Within DFT (PBEsol), triclinic RbAsCl3F [P1] (-4.5% biaxial strain in (001), no Poisson relaxation) (remark: doubtful) is found to have a shortest distance from F to its first shell of neighbours of 1.768 Å and a longest distance from F to its first shell of neighbours of 1.768 Å.